First-principles data

HSE06 gives ZrSnPtSe4S2 (Cm) (remark: doubtful: it includes the strain energy of another functional's geometry) an excess enthalpy over a mechanical mixture of Cm ZrSnPtS6 and Cm ZrSnPtSe6 of -1.335 meV/atom. MACE-MPA-0 (machine-learned potential) predicts that ZrSnPtSeS5 (Cm) (remark: doubtful: it includes the strain energy of another functional's geometry) has an excess enthalpy over a mechanical mixture of Cm ZrSnPtS6 and Cm ZrSnPtSe6 of -0.464 meV/atom.